Crystal & Case & Method & Remark & Result \\
\hline
($\bar{1}$11) facet of monoclinic HfO$_{2}$ hydroxylated to 2.3 terminal and 2.3 bridging OH sites per nm² & band of the skeletal bend at N bonded to two C, Hf and Si (mixed with the skeletal bend at Si bonded to two C, N and O; Hf-O stretch of O bonded to Hf and Si; one mode per cell) at the reacting site after the step O-H* + SiMe2(NMe2)2 → O-SiMe2(NMe2)* + HNMe2, 1.3 nm² supercell & DFT-PBEsol & not checked against measurements; the product may have lower forms & out-of-plane IR intensity per cell 2.0 km/mol \\
otherwise hydrogen-covered silicon (110) face & band of the bend of GeH bonded to Ge and two Si (2 modes per cell) at the reacting site after the step PH3(g) → PH2* + H* (at two bonded surface atoms (bare Ge and bare Ge)), 1.3 nm² supercell & rev-vdW-DF2 & not checked against measurements; the product may have lower forms & out-of-plane IR intensity per cell 1.2 km/mol \\
amorphous SiO$_{2}$ surface model (OH coverage = 4.1 nm⁻²) & band of the bend of OH bonded to Hf and Si (one mode per cell) at the reacting site after the step O-H* + O-Hf(OMe)3* → (O)2Hf(OMe)2* + MeOH (earlier: Hf(OMe)4 monomer binds at O-H and loses OMe as MeOH), 1.5 nm² supercell & DFT-PBEsol & not checked against measurements; one small patch, and a learned potential made the glass; the product may have lower forms & out-of-plane IR intensity per cell 58 km/mol \\
amorphous InGaZnO$_{4}$ surface model (OH coverage = 6.9 nm⁻²) & band of the rock of CH3 bonded to Al (the lower in wavenumber of 2 such; 2 modes per cell) at the reacting site after the step O-H* + AlMe3 → O-AlMe2* + CH4, 1.2 nm² supercell & r2SCAN+rVV10 & not checked against measurements; one small patch, and a learned potential made the glass; the product may have lower forms & out-of-plane IR intensity per cell 6.2 km/mol \\
β-phase Si$_{3}$N$_{4}$ (0001) surface with areal densities of 6.0 NH$_{2}$/nm² and 6.0 NH/nm² & band of the twist of NH2 bonded to two Si (mixed with the Mo-N stretch of N bonded to Mo and Si; one mode per cell) at the reacting site after the step N-MoF5* + NH3 → N-MoF4(NH2)* + HF (earlier: MoF6 binds at N-H and loses F as HF; one surface proton had also moved), 1.5 nm² supercell & DFT-PBEsol & not checked against measurements; the product may have lower forms; rough, from few k-points & in-plane IR intensity per cell (x + y) 170 km/mol \\
hydroxylated α-Al2O3(0001), with 15.3 bridging OH per nm² & band of the O-H stretch of hydrogen-bonded OH bonded to two Al (the higher in wavenumber of 2 such; one mode per cell) at the reacting site after the step O-H* + SiPh(OMe)3 → O-SiPh(OMe)2* + MeOH, 1.4 nm² cell & DFT-PBEsol & not checked against measurements; the product may have lower forms; rough, from few k-points & in-plane IR intensity per cell (x + y) 75 km/mol \\
clean Mo(110) & band of the symmetric C-H stretch of CH3 bonded to Ga (one mode per cell) at the reacting site after the step GaMe3 → GaMe2* + Me*, 1.1 nm² supercell & DFT-PBEsol & not checked against measurements; the product may have lower forms & out-of-plane IR intensity per cell 6.7 km/mol \\
clean Ru(0001) & band of the bend of SiH bonded to three Ru (mixed with the antisymmetric stretch of H bonded to Ru and Si; the lower in wavenumber of 2 such; 2 modes per cell) at the reacting site before the step SiH3* → SiH2* + H* (earlier: SiH4 dissociates at its bond to H), 1.0 nm² supercell & DFT-PBEsol & not checked against measurements; other bonds also changed, which the equation doesn't show & out-of-plane IR intensity per cell 0.1 km/mol \\
bare Ir(111) & band of the bend of OH bonded to two Ir (2 modes per cell) at the reacting site before the step OH* → O* + H* (earlier: OH is adsorbed alone), 1.0 nm² cell & rev-vdW-DF2 & not checked against measurements & out-of-plane IR intensity per cell 58 km/mol \\
Ge(100)-(2×1):H with one H bonded to each Ge of every dimer & band of the twist of CH2 bonded to C and N (one mode per cell) at the reacting site after the step Ge-H* + Hf(NEtMe)4 → Ge-NEtMe* + HfH(NEtMe)3, 1.3 nm² supercell & DFT-PBEsol & not checked against measurements; the product may have lower forms; rough, from few k-points & in-plane IR intensity per cell (x + y) 28 km/mol \\
bare GaN(10$\bar{1}$0) surface with no adsorbates & band of the skeletal bend at N bonded to two C and Ga (mixed with the Ga-N stretch of N bonded to two C and Ga; skeletal bend at Ga bonded to four N; one mode per cell) at the reacting site after the step SiMe3(NMe2) → SiMe3* + NMe2*, 1.0 nm² supercell & DFT-PBEsol & not checked against measurements; the product may have lower forms; rough, from few k-points & in-plane IR intensity per cell (x + y) 14 km/mol \\